[rSCAN] orthorhombic Ga2AlAs3 (Imm2, No. 44), (100) surface plane, 10.1 Å film: theoretical minimum direct band gap = 1.554 eV